Calculated properties

Calculations on thermal atomic layer deposition of Ni$_{2}$Al$_{3}$ by sequential exposure of the Al-terminated Ni$_{2}$Al$_{3}$(10$\bar{1}$1) surface to Ni(Me-amd)2 and Al(CH$_{3}$)$_{3}$ (doses: 10 Pa for 2 s then 100 Pa for 10 s, with 5 s purges, Me-amd: N,N'-dimethylacetamidinate) with a mean-field microkinetic model on optB88-vdW//rev-vdW-DF2 (worse than guessing on published processes) (remark: this model missed its lab check; growth from the precursor alone may be false; the precursor already loosens a ligand as it lands; the model has no sink for the precursor's carbon, so any that stays limits growth; saturation is unsure, as dense layers rebuild the surface; no growth of Ni2Al3, with solid C favoured; that may be false, as this functional puts deposition too far uphill; not yet steady) yield a net growth per cycle of aluminum at a deposition temperature of 100 °C of 0.00 atoms/nm², a net growth per cycle of nickel at a deposition temperature of 100 °C of 0.037 atoms/nm², a net growth per cycle of aluminum at a deposition temperature of 200 °C of 0.019 atoms/nm², a net growth per cycle of nickel at a deposition temperature of 200 °C of 0.012 atoms/nm², a net growth per cycle of aluminum at a deposition temperature of 300 °C of 0.11 atoms/nm² and a net growth per cycle of nickel at a deposition temperature of 300 °C of 0.070 atoms/nm².
Calculations on thermal ALD of NiAl on Al-terminated NiAl(100) from Ni(CH2CHCH2)Cp, then Al(N(CH3)2)3, then H2 (doses: 10 Pa for 2 s then 100 Pa for 10 s then 100 Pa for 10 s, with 5 s purges) with a mean-field microkinetic model on RPBE//rev-vdW-DF2 (worse than guessing on published processes) (remark: this model missed its lab check; growth from the precursor alone may be false; the precursor already loosens a ligand as it lands; the model has no sink for the precursor's carbon, so any that stays limits growth; self-limited growth, off the film's composition, with solid C favoured) yield a net growth per cycle of aluminum at a deposition temperature of 400 °C of 17 atoms/nm² and a net growth per cycle of nickel at a deposition temperature of 400 °C of 2.0 atoms/nm².
With a mean-field microkinetic model on r2SCAN+rVV10//rev-vdW-DF2 (worse than guessing on published processes), we obtain for thermal ALD of CuAl2 on Al/Cu-terminated θ-CuAl2(101) from Cu(hfac)(vtms), then AlH(CH3)2 (doses: 10 Pa for 2 s then 100 Pa for 10 s, with 5 s purges, hfac: hexafluoroacetylacetonate, vtms: vinyltrimethylsilane, SiC5H12) (remark: this model missed its lab check; the precursor already loosens a ligand as it lands; the model has no sink for the precursor's carbon, so any that stays limits growth; saturation is unsure, as dense layers rebuild the surface; no growth of CuAl2, with solid C favoured; that may be false, as this functional puts deposition too far uphill; the co-reactant alone keeps depositing its own metal) a net growth per cycle of aluminum at a deposition temperature of 200 °C of 0.00 atoms/nm² and a net growth per cycle of copper at a deposition temperature of 200 °C of 0.00 atoms/nm².
Calculations on thermal ALD of TiAl on Al-terminated γ-TiAl(110) from TiCpCl3, then AlCl3, then H2 (doses: 10 Pa for 2 s then 100 Pa for 10 s then 100 Pa for 10 s, with 5 s purges) with a mean-field microkinetic model on optB88-vdW//rev-vdW-DF2 (worse than guessing on published processes) (remark: this model missed its lab check; the model has no sink for the precursor's carbon, so any that stays limits growth; saturation is unsure, as dense layers rebuild the surface; no growth of TiAl, with solid TiCl2 favoured; that may be false, as this functional puts deposition too far uphill) yield a net growth per cycle of aluminum at a deposition temperature of 100 °C of 0.0069 atoms/nm² and a net growth per cycle of titanium at a deposition temperature of 100 °C of -0.0066 atoms/nm².
Calculations on thermal ALD of CuAl on Al/Cu-terminated η2-CuAl(001) (axes b < c < a) from Cu(dmap)2, then Al(N(CH3)2)3, then H2 (doses: 10 Pa for 2 s then 100 Pa for 10 s then 100 Pa for 10 s, with 5 s purges, dmap: 1-dimethylamino-2-propoxide) with a mean-field microkinetic model on rev-vdW-DF2 (worse than guessing on published processes) (remark: this model missed its lab check; growth from the precursor alone may be false; the precursor already loosens a ligand as it lands; the model has no sink for the precursor's carbon, so any that stays limits growth; saturation is unsure, as dense layers rebuild the surface; by-products leave only because the model's crowding weakens their binding; self-limited growth, off the film's composition) yield a net growth per cycle of aluminum at a deposition temperature of 100 °C of 0.014 atoms/nm² and a net growth per cycle of copper at a deposition temperature of 100 °C of 2.4 atoms/nm².
With a mean-field microkinetic model on optB88-vdW//rev-vdW-DF2 (worse than guessing on published processes), we obtain for thermal atomic layer deposition of Al$_{3}$Ta from sequential pulses of TaF$_{5}$ and AlH$_{3}$(N(CH$_{3}$)$_{3}$) on the Al-terminated Al$_{3}$Ta(110) surface (doses: 10 Pa for 2 s then 100 Pa for 10 s, with 5 s purges) (remark: this model missed its lab check; some by-products' volatility is assumed; the cycles deposit an excess of the co-reactant's metal, off the film's composition; the co-reactant alone keeps depositing its own metal; the outcome rests on a by-product's vapour pressure, which is very unsure) a net growth per cycle of aluminum at a deposition temperature of 300 °C of 3900 atoms/nm².